Relaxed structures from a DFT study of Mg on Al's site at the Al core of the 30° Shockley partial in AlSb (F-43m)

They can include metastable forms and reference structures, such as a clean host or a free molecule. Learned potentials proposed many of the starting structures, and made any amorphous part.

The defect in the dipole's cell (Al287MgSb288, charge +1), relaxed in r2SCAN:
576
Lattice="23.3494 -21.4254 1.0394 22.1577 21.4254 -0.9375 0 0 17.4789" pbc="T T T"
Sb 13.61 10.26 -0.411
Al 16.151 11.146 -0.274
Al 31.295 11.135 -0.325
Sb 16.176 13.831 -0.252
Sb 18.73 6.688 -0.218
Sb 26.311 6.667 -0.18
Al 21.259 7.567 -0.182
Al 28.827 7.551 -0.234
Sb 21.229 10.243 -0.2
Sb 28.791 10.224 -0.242
Al 23.755 11.124 -0.192
Sb 23.756 13.801 -0.155
Al 18.714 14.709 -0.171
Al 26.275 14.689 -0.184
Al 18.801 4.015 -0.142
Al 26.388 3.994 -0.117
Sb 18.79 17.39 -0.071
Sb 26.305 17.365 -0.1
Al 24.001 0.433 0.038
Al 16.573 0.46 0.046
Al 21.327 18.283 -0.046
Sb 14.118 -0.487 0.135
Al 29.259 -3.126 0.245
Sb 34.334 -3.944 0.341
Al 14.142 -3.169 0.3
Al 11.686 -6.87 0.503
Al 34.395 -6.613 0.492
Sb 11.713 -4.239 0.508
Sb 9.137 -7.634 0.643
Al 6.649 -3.149 0.77
Mg 36.943 -3.074 0.879
Sb 6.701 -0.456 0.932
Al 4.253 0.49 1.045
Sb 44.904 -0.46 1.169
Al 42.402 0.448 1.245
Sb 4.614 3.146 1.32
Al 7.182 4.017 1.393
Sb 37.25 -0.347 1.489
Sb 7.242 6.695 1.493
Al 37.582 4.075 1.635
Sb 37.627 6.74 1.676
Al 9.793 7.556 1.697
Al 12.343 11.195 1.746
Sb 12.441 3.077 1.823
Sb 35.073 3.263 1.823
Al 32.588 7.613 1.816
Sb 32.57 10.274 1.837
Al 14.968 4.011 1.949
Sb 14.911 6.689 1.861
Sb 30.096 6.673 1.943
Sb 17.428 10.254 1.922
Sb 10.438 -0.669 1.996
Al 30.163 3.997 2.01
Sb 22.527 6.674 2.011
Al 17.447 7.575 1.951
Al 25.049 7.556 2.004
Sb 25.014 10.23 1.99
Al 19.961 11.136 1.981
Al 27.532 11.113 1.951
Sb 19.978 13.816 2.016
Sb 27.523 13.785 1.983
Al 22.506 14.701 2.04
Sb 32.767 -0.457 2.122
Sb 20.076 3.117 2.065
Sb 27.656 3.103 2.071
Al 22.6 4 2.079
Sb 22.567 17.38 2.134
Al 25.089 18.284 2.11
Sb 25.301 -0.459 2.217
Al 20.238 0.448 2.242
Al 27.815 0.429 2.179
Sb 17.73 -0.448 2.291
Al 12.822 0.451 2.252
Sb 20.405 -18.294 2.407
Al 22.924 -17.387 2.361
Sb 22.997 -14.711 2.448
Al 22.99 -6.688 2.448
Sb 22.923 -4.014 2.373
Al 17.877 -3.122 2.404
Al 25.445 -3.13 2.377
Al 17.977 -13.803 2.517
Al 25.524 -13.821 2.453
Sb 17.98 -11.132 2.542
Sb 25.546 -11.145 2.483
Al 28.078 -10.261 2.527
Al 20.497 -10.246 2.489
Sb 20.469 -7.573 2.468
Sb 28.066 -7.584 2.496
Sb 15.377 -4.032 2.5
Sb 30.538 -4.013 2.481
Al 33.067 -3.1 2.491
Al 15.421 -6.708 2.553
Al 30.599 -6.691 2.57
Al 10.402 -3.284 2.619
Sb 33.168 -11.174 2.681
Al 12.936 -10.293 2.683
Sb 12.922 -7.629 2.714
Sb 35.712 -7.53 2.71
Al 35.07 0.73 2.666
Al 7.875 -6.758 2.841
Sb 7.889 -4.093 2.904
Al 38.265 -6.665 2.964
Al 8.165 0.461 3.001
Sb 38.384 -3.995 3.124
Al 40.907 -3.145 3.187
Sb 3.085 -0.459 3.237
Al 0.594 0.464 3.303
Sb 41.166 -0.467 3.424
Al 38.683 0.465 3.574
Sb 8.504 3.086 3.561
Sb 38.823 3.152 3.795
Al 11.081 3.916 3.941
Sb 11.076 6.62 3.912
Al 36.37 7.609 3.878
Al 33.872 4.173 4.024
Sb 33.834 6.815 4.011
Al 13.609 7.562 4.021
Sb 13.609 10.259 3.956
Al 31.31 11.136 4.041
Al 28.835 7.564 4.131
Sb 28.799 10.236 4.125
Al 16.15 11.139 4.097
Sb 16.173 13.826 4.122
Sb 16.255 3.117 4.174
Sb 31.43 3.099 4.183
Al 18.791 4.004 4.23
Al 26.39 3.995 4.248
Sb 18.724 6.68 4.151
Sb 26.321 6.67 4.186
Al 21.255 7.563 4.188
Sb 21.231 10.241 4.167
Al 23.757 11.127 4.177
Sb 23.769 13.806 4.212
Al 18.712 14.704 4.204
Al 26.291 14.697 4.184
Al 31.527 0.399 4.325
Sb 23.876 3.109 4.272
Sb 18.807 17.383 4.332
Sb 26.347 17.378 4.265
Al 21.333 18.284 4.34
Sb 21.535 -0.453 4.414
Sb 29.022 -0.464 4.409
Al 24.041 0.437 4.394
Al 16.407 0.452 4.443
Sb 24.171 -18.285 4.541
Al 19.166 -17.377 4.61
Al 26.708 -17.379 4.551
Sb 26.786 -14.705 4.642
Al 21.744 -13.811 4.641
Sb 24.257 -7.576 4.643
Sb 19.147 -4.017 4.585
Sb 26.716 -4.023 4.588
Al 21.658 -3.125 4.55
Al 29.241 -3.128 4.629
Sb 13.878 -0.468 4.562
Sb 19.227 -14.702 4.689
Al 29.326 -13.818 4.707
Sb 21.755 -11.136 4.672
Sb 29.362 -11.137 4.725
Al 16.722 -10.255 4.738
Al 24.28 -10.251 4.665
Sb 16.697 -7.585 4.723
Al 19.209 -6.69 4.655
Al 26.786 -6.696 4.668
Sb 34.494 -3.897 4.75
Al 14.099 -3.139 4.673
Sb 14.216 -11.16 4.838
Al 31.903 -10.245 4.84
Sb 31.919 -7.551 4.778
Al 11.627 -6.698 4.88
Al 34.455 -6.602 4.869
Sb 11.593 -4 4.891
Sb 9.131 -7.621 5.011
Al 6.714 -3.155 5.134
Sb 6.979 -0.472 5.241
Al 37.088 -3.104 5.258
Al 35.108 0.718 5.28
Al 4.451 0.46 5.376
Sb 44.835 -0.458 5.569
Al 42.338 0.46 5.658
Sb 4.643 3.131 5.679
Al 7.2 4.008 5.742
Sb 37.434 -0.47 5.751
Sb 7.252 6.69 5.85
Al 37.604 4.101 5.988
Sb 37.633 6.757 6.051
Al 9.799 7.554 6.059
Al 12.345 11.181 6.119
Sb 12.401 3.05 6.215
Sb 35.12 3.238 6.163
Sb 14.898 6.669 6.234
Al 32.582 7.624 6.222
Sb 32.567 10.283 6.221
Al 14.946 3.985 6.327
Al 30.153 4.003 6.348
Sb 30.09 6.679 6.312
Al 17.438 7.559 6.321
Sb 17.427 10.241 6.289
Al 19.961 11.125 6.348
Al 27.533 11.108 6.321
Sb 20.083 3.116 6.429
Sb 27.647 3.106 6.441
Al 22.604 4 6.446
Sb 22.53 6.674 6.377
Al 25.052 7.554 6.369
Sb 25.014 10.228 6.357
Sb 19.984 13.805 6.383
Sb 27.519 13.779 6.358
Al 22.512 14.697 6.404
Sb 32.95 -0.399 6.481
Sb 22.587 17.375 6.502
Al 25.106 18.288 6.469
Sb 17.759 -0.453 6.591
Sb 25.271 -0.461 6.609
Al 20.259 0.447 6.573
Al 27.774 0.432 6.581
Al 22.92 -17.381 6.737
Sb 20.398 -18.288 6.786
Sb 22.995 -14.706 6.82
Al 25.522 -13.809 6.826
Sb 20.468 -7.571 6.845
Al 22.988 -6.687 6.823
Sb 15.377 -4.038 6.84
Sb 22.918 -4.014 6.752
Sb 30.59 -3.989 6.833
Al 17.876 -3.126 6.757
Al 25.439 -3.131 6.754
Al 12.666 0.431 6.805
Al 17.985 -13.795 6.888
Sb 17.982 -11.126 6.918
Sb 25.551 -11.133 6.853
Al 20.498 -10.243 6.863
Al 28.086 -10.248 6.899
Sb 28.083 -7.569 6.865
Al 15.425 -6.712 6.909
Al 30.62 -6.672 6.939
Al 33.128 -3.052 6.866
Sb 33.169 -11.175 7.049
Al 12.936 -10.295 7.021
Sb 12.924 -7.633 7.009
Sb 35.711 -7.547 7.096
Al 7.871 -6.769 7.22
Al 10.377 -3.28 7.194
Al 38.258 -6.693 7.342
Sb 7.869 -4.108 7.309
Sb 38.313 -4.007 7.483
Al 40.871 -3.13 7.548
Sb 3.134 -0.452 7.532
Al 0.637 0.466 7.625
Al 8.005 0.489 7.557
Sb 10.371 -0.662 7.81
Sb 41.061 -0.451 7.834
Al 38.548 0.475 8
Sb 8.466 3.116 7.951
Sb 38.79 3.15 8.163
Al 11.058 3.931 8.322
Sb 11.067 6.629 8.284
Al 36.362 7.62 8.251
Sb 13.611 10.254 8.328
Al 33.868 4.057 8.371
Sb 33.855 6.728 8.372
Al 13.605 7.56 8.392
Al 31.295 11.135 8.416
Sb 16.276 3.116 8.54
Sb 31.393 3.13 8.543
Sb 18.732 6.682 8.517
Al 28.827 7.552 8.505
Sb 21.232 10.239 8.537
Sb 28.791 10.224 8.498
Al 16.153 11.131 8.463
Al 23.757 11.121 8.546
Sb 16.184 13.815 8.487
Al 31.604 0.465 8.626
Sb 23.871 3.108 8.645
Al 18.802 4.01 8.595
Al 26.387 3.996 8.621
Sb 26.311 6.669 8.559
Al 21.26 7.563 8.556
Sb 23.76 13.798 8.583
Al 18.722 14.699 8.568
Al 26.278 14.687 8.554
Sb 26.312 17.363 8.64
Sb 29.096 -0.453 8.746
Sb 18.801 17.38 8.673
Al 21.338 18.284 8.697
Sb 21.486 -0.449 8.795
Al 23.999 0.436 8.776
Al 16.573 0.459 8.785
Sb 24.183 -18.285 8.904
Al 26.72 -17.382 8.908
Sb 26.74 -4.014 8.95
Al 21.638 -3.122 8.92
Sb 14.118 -0.488 8.874
Al 19.149 -17.388 8.986
Sb 26.79 -14.707 9.003
Al 21.737 -13.816 9.014
Sb 21.757 -11.14 9.042
Al 24.282 -10.25 9.036
Sb 24.265 -7.575 9.011
Al 19.194 -6.686 9.027
Al 26.795 -6.69 9.034
Sb 19.126 -4.012 8.956
Al 14.142 -3.17 9.04
Al 29.272 -3.121 8.984
Sb 19.219 -14.711 9.061
Al 29.332 -13.83 9.07
Sb 29.363 -11.146 9.093
Al 16.709 -10.253 9.11
Sb 16.679 -7.58 9.097
Sb 34.46 -3.91 9.142
Sb 14.192 -11.136 9.211
Al 31.902 -10.253 9.211
Sb 31.912 -7.559 9.152
Al 11.685 -6.87 9.243
Sb 11.713 -4.24 9.248
Al 34.445 -6.614 9.251
Sb 9.137 -7.635 9.383
Al 6.654 -3.149 9.509
Al 37.019 -3.073 9.645
Sb 6.702 -0.457 9.671
Al 4.255 0.49 9.786
Sb 44.903 -0.459 9.91
Al 42.402 0.45 9.989
Sb 37.202 -0.417 10.145
Sb 4.614 3.146 10.06
Al 7.183 4.016 10.132
Sb 7.241 6.694 10.232
Al 37.579 4.075 10.378
Sb 37.624 6.737 10.416
Al 9.792 7.552 10.437
Al 12.344 11.174 10.491
Sb 12.441 3.075 10.562
Sb 35.077 3.243 10.568
Sb 14.911 6.684 10.6
Al 32.586 7.615 10.559
Sb 32.569 10.276 10.579
Sb 10.439 -0.671 10.736
Al 14.968 4.007 10.688
Sb 30.094 6.675 10.684
Al 17.449 7.562 10.687
Al 25.048 7.556 10.744
Sb 17.435 10.238 10.654
Sb 25.014 10.23 10.73
Al 19.964 11.129 10.718
Al 27.532 11.112 10.691
Sb 27.523 13.784 10.723
Sb 20.076 3.117 10.805
Sb 27.653 3.106 10.81
Al 22.599 4 10.818
Al 30.16 4 10.75
Sb 22.526 6.674 10.751
Sb 19.983 13.808 10.755
Al 22.511 14.697 10.777
Al 25.097 18.283 10.848
Sb 32.742 -0.46 10.865
Al 27.809 0.433 10.918
Sb 22.577 17.375 10.871
Sb 25.297 -0.458 10.955
Sb 17.729 -0.447 11.03
Al 12.822 0.449 10.992
Al 20.237 0.448 10.982
Sb 20.405 -18.296 11.148
Al 22.925 -17.386 11.102
Sb 22.918 -4.014 11.108
Al 17.875 -3.121 11.144
Al 25.438 -3.13 11.108
Sb 22.996 -14.712 11.188
Al 25.525 -13.82 11.193
Sb 25.548 -11.144 11.222
Al 20.494 -10.248 11.228
Sb 20.468 -7.574 11.206
Sb 28.07 -7.582 11.234
Al 22.988 -6.688 11.186
Sb 15.375 -4.031 11.24
Sb 30.56 -4.014 11.21
Al 17.974 -13.806 11.258
Sb 17.978 -11.135 11.281
Al 28.081 -10.259 11.267
Al 15.42 -6.706 11.294
Al 30.604 -6.69 11.313
Al 33.091 -3.087 11.267
Sb 33.166 -11.178 11.423
Al 12.935 -10.29 11.426
Al 10.403 -3.284 11.36
Al 35.055 0.703 11.387
Sb 12.921 -7.627 11.455
Sb 35.714 -7.555 11.468
Al 7.875 -6.758 11.581
Sb 7.89 -4.093 11.645
Al 38.265 -6.705 11.701
Al 8.166 0.459 11.741
Sb 38.326 -4.023 11.795
Al 40.887 -3.15 11.903
Sb 3.084 -0.459 11.977
Al 0.591 0.461 12.046
Sb 41.153 -0.478 12.154
Al 38.651 0.388 12.294
Sb 8.504 3.084 12.3
Sb 38.806 3.092 12.514
Al 36.367 7.604 12.617
Al 11.08 3.913 12.68
Sb 11.075 6.616 12.651
Sb 13.61 10.248 12.701
Al 33.871 4.164 12.761
Sb 33.832 6.806 12.75
Al 13.608 7.555 12.762
Al 16.155 11.119 12.825
Al 31.308 11.138 12.782
Sb 16.184 13.794 12.845
Sb 16.255 3.117 12.915
Sb 31.424 3.099 12.922
Sb 18.723 6.68 12.893
Sb 26.319 6.671 12.927
Al 21.254 7.563 12.928
Al 28.833 7.565 12.872
Sb 21.23 10.24 12.909
Sb 28.797 10.237 12.866
Al 23.756 11.126 12.917
Al 18.714 14.697 12.94
Al 26.29 14.696 12.924
Sb 23.875 3.109 13.012
Al 18.791 4.004 12.971
Al 26.388 3.996 12.989
Sb 23.768 13.805 12.953
Sb 18.798 17.376 13.044
Sb 26.347 17.377 13.006
Sb 29.011 -0.466 13.146
Al 24.039 0.438 13.134
Al 31.514 0.402 13.073
Al 21.325 18.279 13.064
Sb 21.534 -0.452 13.154
Al 16.407 0.452 13.183
Sb 24.169 -18.287 13.282
Al 19.146 -17.401 13.348
Al 26.706 -17.382 13.291
Sb 19.147 -4.018 13.324
Sb 26.704 -4.027 13.313
Al 21.657 -3.124 13.288
Al 29.224 -3.132 13.346
Sb 13.878 -0.468 13.302
Sb 19.216 -14.722 13.426
Sb 26.783 -14.707 13.381
Al 21.733 -13.822 13.38
Al 29.323 -13.822 13.447
Sb 21.749 -11.145 13.41
Al 24.274 -10.257 13.403
Sb 24.251 -7.582 13.379
Al 19.208 -6.691 13.394
Al 26.78 -6.701 13.403
Al 14.099 -3.138 13.414
Sb 29.359 -11.141 13.464
Al 16.72 -10.257 13.477
Sb 16.697 -7.587 13.463
Sb 31.913 -7.559 13.521
Sb 34.477 -3.909 13.512
Sb 14.216 -11.164 13.578
Al 31.9 -10.252 13.583
Al 11.626 -6.697 13.621
Al 34.449 -6.614 13.621
Sb 11.593 -3.999 13.633
Sb 9.13 -7.619 13.752
Al 6.714 -3.156 13.875
Al 37.079 -3.132 13.993
Sb 6.979 -0.473 13.981
Al 35.105 0.687 14.008
Al 4.45 0.457 14.115
Sb 44.824 -0.463 14.304
Al 42.322 0.446 14.399
Sb 4.642 3.129 14.418
Sb 37.428 -0.497 14.505
Al 7.199 4.005 14.481
Sb 7.25 6.686 14.589
Al 37.6 4.071 14.708
Sb 37.631 6.734 14.784
Al 9.797 7.55 14.798
Sb 35.115 3.211 14.894
Al 12.341 11.182 14.858
Sb 12.401 3.05 14.956
Sb 14.898 6.669 14.976
Al 32.58 7.625 14.957
Sb 17.424 10.244 15.032
Sb 32.567 10.283 14.959
Al 14.946 3.985 15.068
Al 30.15 4.003 15.088
Sb 22.528 6.674 15.119
Sb 30.089 6.679 15.052
Al 17.437 7.563 15.063
Al 25.05 7.555 15.11
Sb 25.012 10.228 15.099
Al 19.959 11.128 15.089
Al 27.531 11.108 15.062
Sb 19.98 13.808 15.125
Sb 27.517 13.779 15.099
Al 22.508 14.698 15.144
Sb 32.938 -0.42 15.213
Sb 20.082 3.117 15.172
Sb 27.646 3.103 15.18
Al 22.604 4 15.187
Sb 22.575 17.377 15.234
Al 25.098 18.287 15.206
Sb 17.759 -0.453 15.332
Sb 25.27 -0.463 15.348
Al 20.26 0.448 15.314
Al 27.773 0.43 15.323
Sb 20.389 -18.299 15.522
Al 22.911 -17.388 15.475
Sb 22.918 -4.017 15.489
Sb 30.529 -4.006 15.55
Al 17.878 -3.126 15.497
Al 25.438 -3.133 15.489
Al 12.666 0.432 15.544
Sb 22.988 -14.713 15.558
Al 17.979 -13.806 15.623
Al 25.515 -13.816 15.564
Sb 25.543 -11.141 15.591
Al 28.076 -10.258 15.638
Al 20.495 -10.248 15.6
Sb 20.466 -7.575 15.583
Sb 28.067 -7.58 15.601
Al 15.426 -6.712 15.648
Al 22.986 -6.69 15.561
Sb 15.379 -4.038 15.58
Al 33.05 -3.083 15.6
Sb 17.979 -11.134 15.655
Sb 12.925 -7.634 15.749
Al 30.6 -6.685 15.676
Sb 33.166 -11.181 15.79
Al 12.936 -10.296 15.759
Sb 35.711 -7.551 15.841
Al 10.376 -3.279 15.934
Al 7.869 -6.768 15.961
Al 38.272 -6.706 16.049
Sb 7.867 -4.107 16.051
Sb 38.333 -4.059 16.157
Al 40.851 -3.158 16.259
Sb 3.13 -0.453 16.269
Al 8.005 0.489 16.296
Al 0.631 0.461 16.359
Sb 10.371 -0.662 16.549
Sb 41.052 -0.469 16.575
Sb 8.465 3.117 16.691
Al 38.542 0.467 16.77
Sb 38.792 3.151 16.896
Sb 11.067 6.631 17.024
Al 36.365 7.61 16.984
Al 11.058 3.932 17.062
Al 33.866 4.053 17.099
Sb 33.855 6.725 17.105
Al 13.604 7.565 17.132
Sb 16.276 3.117 17.281
Sb 31.392 3.126 17.28
Al 31.613 0.461 17.367
Sb 23.872 3.106 17.385
Sb 21.488 -0.451 17.536
Sb 29.101 -0.456 17.485
Sb 24.178 -18.289 17.641
Al 26.714 -17.388 17.647
Al 19.147 -17.389 17.722
Sb 26.784 -14.714 17.741
Sb 19.13 -4.013 17.696
Sb 26.729 -4.017 17.69
Al 21.643 -3.123 17.66
Sb 19.218 -14.711 17.799
Al 21.737 -13.817 17.753
Al 29.325 -13.84 17.809
Sb 29.349 -11.16 17.831
Sb 21.755 -11.141 17.78
Al 16.709 -10.256 17.847
Al 24.279 -10.252 17.775
Sb 16.68 -7.582 17.836
Sb 24.262 -7.577 17.75
Al 19.195 -6.688 17.766
Al 26.79 -6.693 17.774
Sb 14.194 -11.143 17.947
Al 31.885 -10.272 17.949
Sb 31.883 -7.588 17.887
